Calculated properties

ωB97M-V//PBE0-D3(BJ) predicts that the gas-phase reaction PCl4 → PCl3 + Cl has a bond strength as the dissociation enthalpy at T = 298 K of 90.0 kJ/mol, a ΔG (298 K, 1 bar) of 56 kJ/mol, a ΔG (500 K, 1 bar) of 32 kJ/mol and a ΔG (700 K, 1 bar) of 8 kJ/mol.

PBE0-D3(BJ) gives the gas-phase reaction Ta(NtBu)I3 → Ta(NtBu)I2 + I a bond strength as the dissociation enthalpy at T = 298 K of 334.2 kJ/mol and a ΔS of reaction at T = 298 K and p = 1 bar of 161 J/(mol K).

r2SCAN-D4//PBE0-D3(BJ) predicts that the gas-phase reaction MoCl5(PMe3) → MoCl5 + PMe3 (remark: this method missed its lab check) has a bond strength as the dissociation enthalpy at T = 298 K of 133.7 kJ/mol.

ωB97M-V//PBE0-D3(BJ) predicts that the gas-phase reaction NbF4(NEtMe) → NbF4 + NEtMe (remark: not checked against measurements) has a bond strength as the dissociation enthalpy at T = 298 K of 291.1 kJ/mol, a ΔG (298 K, 1 bar) of 236 kJ/mol, a ΔG (500 K, 1 bar) of 196 kJ/mol and a ΔG (700 K, 1 bar) of 157 kJ/mol.

ωB97M-V//PBE0-D3(BJ) gives the gas-phase reaction Zr(NMe2)4(CO) → Zr(NMe2)4 + CO (remark: not checked against measurements) a bond strength as the dissociation enthalpy at T = 298 K of 10.9 kJ/mol, a ΔG (298 K, 1 bar) of -33 kJ/mol, a ΔG (500 K, 1 bar) of -63 kJ/mol and a ΔG (700 K, 1 bar) of -92 kJ/mol.

ωB97M-V//PBE0-D3(BJ) predicts that the gas-phase reaction Ti(OH)4 → Ti(OH)3 + OH (remark: not checked against measurements) has a bond strength as the dissociation enthalpy at T = 298 K of 424.6 kJ/mol, a ΔG (298 K, 1 bar) of 377 kJ/mol, a ΔG (500 K, 1 bar) of 346 kJ/mol and a ΔG (700 K, 1 bar) of 315 kJ/mol.

ωB97M(2)//PBE0-D3(BJ) predicts that the gas-phase reaction LaCp2(nPr) → LaCp2 + nPr (remark: not checked against measurements) has a bond strength as the dissociation enthalpy at T = 298 K of 261.8 kJ/mol.

PBE0-D3(BJ) predicts that the gas-phase reaction ScCl → Sc + Cl (remark: not checked against measurements; a ground state's spin is unsure) has a bond strength as the dissociation enthalpy at T = 298 K of 451.8 kJ/mol and a ΔS of reaction at T = 298 K and p = 1 bar of 105 J/(mol K).

CCSD(T)//PBE0-D3(BJ) predicts that the gas-phase reaction CoCp(C2Me2)(CO) → CoCp(C2Me2) + CO (C2Me2: 2-butyne) (remark: a ground state's spin is unsure) has a bond strength as the dissociation enthalpy at T = 298 K of 122.1 kJ/mol.

r2SCAN-D4//PBE0-D3(BJ) gives the gas-phase reaction TaCl4(NEtMe) → TaCl3(NEtMe) + Cl a bond strength as the dissociation enthalpy at T = 298 K of 374.3 kJ/mol.

ωB97M(2)//PBE0-D3(BJ) gives the gas-phase reaction VO(OEt)3 → VO(OEt)2 + OEt (remark: not checked against measurements) a bond strength as the dissociation enthalpy at T = 298 K of 378.1 kJ/mol.

CCSD(T)//PBE0-D3(BJ) gives the gas-phase reaction Ba(OH)2 → Ba(OH) + OH (remark: not checked against measurements) a bond strength as the dissociation enthalpy at T = 298 K of 435.2 kJ/mol.

CCSD(T)//PBE0-D3(BJ) predicts that the gas-phase reaction SiMe2(NH2)2 → SiMe(NH2)2 + Me has a bond strength as the dissociation enthalpy at T = 298 K of 387.2 kJ/mol.

PBE0-D3(BJ) predicts that the gas-phase reaction Al(NMe2)2(OH) → Al(NMe2)2 + OH (remark: not checked against measurements) has a bond strength as the dissociation enthalpy at T = 298 K of 515.4 kJ/mol and a ΔS of reaction at T = 298 K and p = 1 bar of 151 J/(mol K).

ωB97M(2)//PBE0-D3(BJ) predicts that the gas-phase reaction Zr(NHMe)4 → Zr(NHMe)3 + NHMe (remark: not checked against measurements) has a bond strength as the dissociation enthalpy at T = 298 K of 384.0 kJ/mol.

CCSD(T)//PBE0-D3(BJ) gives the gas-phase reaction SnH3(CF3) → SnH2(CF3) + H a bond strength as the dissociation enthalpy at T = 298 K of 321.1 kJ/mol.

ωB97M-V//PBE0-D3(BJ) gives the gas-phase reaction PbH4 → PbH3 + H a bond strength as the dissociation enthalpy at T = 298 K of 280.5 kJ/mol, a ΔG (298 K, 1 bar) of 243 kJ/mol, a ΔG (500 K, 1 bar) of 217 kJ/mol and a ΔG (700 K, 1 bar) of 190 kJ/mol.

PBE0-D3(BJ) predicts that the gas-phase reaction Ti(NMe2)(OiPr)3 → Ti(NMe2)(OiPr)2 + OiPr (remark: not checked against measurements) has a bond strength as the dissociation enthalpy at T = 298 K of 396.7 kJ/mol and a ΔS of reaction at T = 298 K and p = 1 bar of 200 J/(mol K).

PBE0-D3(BJ) predicts that the gas-phase reaction ScCl3 → ScCl2 + Cl (remark: not checked against measurements) has a bond strength as the dissociation enthalpy at T = 298 K of 492.3 kJ/mol and a ΔS of reaction at T = 298 K and p = 1 bar of 135 J/(mol K).

CCSD(T)//PBE0-D3(BJ) gives the gas-phase reaction SeMeI → SeMe + I (remark: spin-orbit coupling is treated only roughly) a bond strength as the dissociation enthalpy at T = 298 K of 170.5 kJ/mol.

ωB97M-V//PBE0-D3(BJ) gives the gas-phase reaction AlMe2F → AlMe2 + F (remark: not checked against measurements) a bond strength as the dissociation enthalpy at T = 298 K of 675.6 kJ/mol, a ΔG (298 K, 1 bar) of 638 kJ/mol, a ΔG (500 K, 1 bar) of 612 kJ/mol and a ΔG (700 K, 1 bar) of 586 kJ/mol.

ωB97M-V//PBE0-D3(BJ) gives the gas-phase reaction VO(NH2)3 → VO(NH2)2 + NH2 (remark: not checked against measurements) a bond strength as the dissociation enthalpy at T = 298 K of 286.8 kJ/mol, a ΔG (298 K, 1 bar) of 238 kJ/mol, a ΔG (500 K, 1 bar) of 205 kJ/mol and a ΔG (700 K, 1 bar) of 173 kJ/mol.

ωB97M(2)//PBE0-D3(BJ) gives the gas-phase reaction Al(dmp)3 → Al(dmp)2 + dmp (dmp: 3-dimethylaminopropyl) (remark: not checked against measurements) a bond strength as the dissociation enthalpy at T = 298 K of 342.4 kJ/mol.

r2SCAN-D4//PBE0-D3(BJ) gives the gas-phase reaction AlF3(NMe3) → AlF3 + NMe3 (remark: this method missed its lab check) a bond strength as the dissociation enthalpy at T = 298 K of 192.9 kJ/mol.